Calculated properties

BiK2Mg2Sb [I-4m2] / rSCAN (remark: doubtful: it includes the strain energy of another functional's geometry) / energy per atom referenced to the P4mm atomic arrangement: -0.450 meV atom⁻¹